[DFT (r2SCAN)] Sr2W2N5 (C2/m): density = 7.27 g/cm³, energy above competing phases = 48 meV/atom, cohesive energy = 5.75 eV/atom, states at Fermi level = 0.13 per eV per atom
[r2SCAN+rVV10] Dy3BiO3 (C2/m): density = 9.53 g/cm³, energy above competing phases = 21 meV/atom
[r2SCAN+rVV10] SrZnO2 (Pnma): density = 5.65 g/cm³, energy above competing phases = -14 meV/atom, cohesive energy = 4.69 eV/atom
[r2SCAN+rVV10] BiGe2Te4 (Cmcm): density = 7.09 g/cm³, energy above competing phases = 127 meV/atom, cohesive energy = 2.98 eV/atom, states at Fermi level = 0.56 per eV per atom
[r2SCAN+rVV10] Sn5S4Cl2 (Pma2): density = 4.15 g/cm³, energy above competing phases = 82 meV/atom, cohesive energy = 3.56 eV/atom
[r2SCAN+rVV10] Mg3Pd4Bi (R-3m): density = 8.74 g/cm³, energy above competing phases = 25 meV/atom, cohesive energy = 3.80 eV/atom, states at Fermi level = 0.28 per eV per atom
[r2SCAN+rVV10] Sn4SbTe3 (R-3m): density = 6.65 g/cm³, energy above competing phases = 19 meV/atom, cohesive energy = 3.22 eV/atom, states at Fermi level = 0.40 per eV per atom
[r2SCAN+U] AgFe2Mo3O12 (P-1): density = 4.52 g/cm³, energy above competing phases = 19 meV/atom
[DFT (r2SCAN)] Ce2Pt6Al (P-3m1): density = 14.75 g/cm³, energy above competing phases = -19 meV/atom, cohesive energy = 6.18 eV/atom, states at Fermi level = 0.86 per eV per atom
[DFT (r2SCAN)] cubic Laves phase NaPt2: density = 12.98 g/cm³, energy above competing phases = -195 meV/atom, cohesive energy = 4.58 eV/atom, states at Fermi level = 0.35 per eV per atom
[r2SCAN+rVV10] MgRh2 (P63/mmc): density = 8.19 g/cm³, energy above competing phases = 35 meV/atom, cohesive energy = 4.76 eV/atom, states at Fermi level = 0.64 per eV per atom
[r2SCAN+rVV10] CeRu2Ge2 (I4/mmm): density = 8.98 g/cm³, energy above competing phases = -51 meV/atom, cohesive energy = 5.88 eV/atom, states at Fermi level = 0.59 per eV per atom
[DFT (r2SCAN)] Sc4P3S (I4/mmm): density = 3.42 g/cm³, energy above competing phases = 0 meV/atom, cohesive energy = 5.51 eV/atom, states at Fermi level = 0.22 per eV per atom
[r2SCAN+rVV10] La2PtO4 (I4/mmm): density = 8.61 g/cm³, energy above competing phases = 78 meV/atom, cohesive energy = 6.53 eV/atom
[DFT (r2SCAN)] zinc-blende ZnPo: density = 7.14 g/cm³, energy above competing phases = -291 meV/atom; vs experiment: density = 7.2 g/cm³ (sphalerite)
[DFT (r2SCAN)] TiVSnC (P-3m1): density = 6.73 g/cm³, energy above competing phases = 22 meV/atom, cohesive energy = 5.65 eV/atom, states at Fermi level = 0.46 per eV per atom